{"formula": "infinite-layer NiLaO2", "case": "(001) in-plane biaxial strain of -2.4%, no out-of-plane cell relaxation", "xc": "PET-OMat-S (machine-learned potential)", "E_strain [meV/atom]": 19.87, "⟨σ∥⟩ (tension positive) [GPa]": -10.37}